Calculations on Al3 Cu1 Ge2 In3 (P$\bar{6}$2m) with PBEsol yield a volume of 19.1 Å^3/atom.
With MACE-MPA-0 (machine-learned potential), we obtain for Al6 Cr1 Fe4 (Immm) a volume of 13.2 Å^3/atom.